Computed values

r2SCAN meta-GGA run on amorphous In-Zn mixed oxide with a molar In-to-Zn ratio of 5:1, In atom (with a share of the trapped electrons; neighbours O at 2.14, 2.25, 2.26 and 2.27 Å; nearest metal In at 3.03 Å; 3.35 Å from the defect) at interstitial H (charge -1; as a hydroxyl; nearest metals Zn at 2.5 Å, In at 2.6 Å, In at 2.6 Å, In at 2.7 Å and In at 3.1 Å) (remark: such values missed their lab check, which had only other elements; a learned potential made the glass; it may ionize in a larger cell; metals trap two of the electrons, and in HSE06 such forms are almost never as stable as charge +1; includes a lasting rearrangement of the glass) finished: nuclear quadrupole interaction constant C_Q(¹¹⁵In) = -155 MHz, EFG asymmetry parameter η = 0.48
r2SCAN with semicore states run on amorphous In-Ga-Zn oxide (In:Ga:Zn = 3:2:1), In atom (bonded to 6 O at 2.05 to 2.40 Å), defect-free, quenched sample 4 (remark: such values missed their lab check, which had only other elements; a learned potential made the glass) finished: nuclear quadrupole interaction constant C_Q(¹¹⁵In) = -248 MHz